Simulation summary

Q: What does r2SCAN give for Mg6CdO7 (space group Immm) (on the lattice of Mg6ZnO7)?
A: The mean distance to the nearest neighbour is 2.054 Å and the mean distance from the Cd site to its 6 nearest neighbours is 2.219 Å.

Q: What does PET-OMat-S (machine-learned potential) give for monoclinic BaSrH3Br (space group C2/m)?
A: The transverse speed of sound in a polycrystal is 2.078 km/s and the elastic Debye temperature is 251.8 K.